C<sub>2</sub>H<sub>5</sub> adsorbed on the N/Ti-terminated TiN(100) surface by optB88-vdW//rev-vdW-DF2 (remark: the same calculation in rev-vdW-DF2 missed its lab check) → energy of formation from CH<sub>4</sub>(g) and H<sub>2</sub>(g) 1.14 eV
hydrogen at an interstitial site near the interface of nitrided SiO<sub>2</sub> with the polar basal faces of 4H-SiC, 1.5 Å into the amorphous SiO2 from interface 1, the Si face, (0001), of 4H-SiC against nitrided SiO2, bonded to 1 C at charge +2, bonded to 1 C at charge -1, Fermi level at the VBM of 4H-SiC, against H2 molecules by HISS (remark: one site in one model; includes a wider rearrangement of the stack; not converged with the cell's size; not checked against measurements) → defect formation energy E<sub>f</sub> for q = +1 -2.90 eV
MoO(C<sub>2</sub>H<sub>5</sub>)Cl<sub>2</sub>* on Mo(110) by RPBE//rev-vdW-DF2 (remark: the same calculation in rev-vdW-DF2 missed its lab check) → formation energy (reference states: Mo(s), CH<sub>4</sub>(g), HCl(g), H<sub>2</sub>O(g), H<sub>2</sub>(g)) -1.08 eV
RuO<sub>3</sub>(OH)* on Ru(10-15) by RPBE//rev-vdW-DF2 (remark: the same calculation in rev-vdW-DF2 missed its lab check) → formation energy relative to Ru(s), H<sub>2</sub>O(g) and H<sub>2</sub>(g) 0.90 eV
N_O in a-InGaZnO<sub>4</sub> (cooling rate 3 K/ps), at an O site originally bonded to In at 2.06 Å, In at 2.09 Å, In at 2.10 Å, Fermi level at the conduction band minimum, against ½N2 and ½O2 by DD-PBE0 (remark: a learned potential made the glass; not checked against measurements, and a related check on crystals missed; a single hole may be bound too weakly; one site in one model) → E^f (q = 0) 4.66 eV
near-interfacial O_i defect in an a-HfO<sub>2</sub>/a-In<sub>3</sub>GaZn<sub>2</sub>O<sub>8</sub> stack, 1.8 Å into the amorphous In3GaZn2O8 from interface 1, bonded to 1 Hf + 1 In + 1 O at charge +2, bonded to 2 Hf + 1 Zn at charge -2, Fermi level at the VBM of amorphous In3GaZn2O8, against O2 molecules by HSE06 hybrid DFT (remark: one site in one model; not checked against measurements) → defect formation energy E<sub>f</sub> for q = 0 0.76 eV
SiCl adsorbed on W(110) by rev-vdW-DF2 (remark: this method missed its lab check; some starts fell apart, so it may be short-lived) → ΔE<sub>form</sub> with SiH<sub>4</sub>, HCl and H<sub>2</sub> gases as the energy reference -2.58 eV
F on O's site in amorphous In-Ga-Zn oxide (In:Ga:Zn = 4:2:3), at an O site originally bonded to Zn at 1.94 Å, In at 2.12 Å, In at 2.24 Å, In at 2.28 Å, Fermi level at the conduction band minimum, against ½F2 and ½O2 by HISS (remark: a learned potential made the glass; not checked against measurements; one site in one model) → E^f (q = +1) -0.80 eV, E^f (q = -1) -0.53 eV
CH<sub>2</sub>C* on Ir(211) by optB88-vdW//rev-vdW-DF2 (remark: the same calculation in rev-vdW-DF2 missed its lab check) → energy of formation from CH<sub>4</sub>(g) and H<sub>2</sub>(g) 1.41 eV
cyclo-CH<sub>2</sub>CH<sub>2</sub>CH<sub>2</sub>CH<sub>2</sub>CH/NiSi(111) (Ni/Si termination) by r2SCAN+rVV10//rev-vdW-DF2 (remark: the same calculation in rev-vdW-DF2 missed its lab check) → energy of formation from CH<sub>4</sub>(g) and H<sub>2</sub>(g) 3.07 eV
N_O defect in a-In-Zn-O (In/Zn = 2/1), at an O site originally bonded to Zn at 1.90 Å, In at 2.05 Å, In at 2.08 Å, Fermi level at the conduction band minimum, against ½N2 and ½O2 by DD-PBE0 (remark: a learned potential made the glass; not checked against measurements, and a related check on crystals missed; a single hole may be bound too weakly; one site in one model) → E^f (q = 0) 4.39 eV
Mo(CH<sub>3</sub>NCH<sub>2</sub>) adsorbed on the Si-terminated Mo<sub>3</sub>Si(110) surface by rev-vdW-DF2 (remark: this method missed its lab check) → ΔE<sub>f</sub> [Mo(s), CH<sub>4</sub>(g), NH<sub>3</sub>(g), H<sub>2</sub>(g) reference] 2.17 eV